DFT results

Calculations on an O atom (bonded to 1 In and 2 Ga at 1.84 to 2.11 Å) in In-Ga-Zn oxide (amorphous, 1:3:2 metal atomic ratio) (defect-free, quenched sample 1) with r²SCAN with semicore states (remark: such values missed their lab check; a learned potential made the glass) yield a NQCC C_Q for ¹⁷O of 5.13 MHz.